tetragonal LaCu2AlSi in P4/nmm
functional: r2SCAN
elastic shear modulus: 63.6 GPa
Young's modulus: 158 GPa
Poisson ratio (ν): 0.24
mass per unit volume: 6.00 g/cm3
bulk modulus of elasticity: 102 GPa
AU: 0.40

orthorhombic ZnInAlF6 in Imma
functional: HSE06
calculated direct gap Eg^dir: 5.10 eV
calculated fundamental gap including spin–orbit effects: 4.98 eV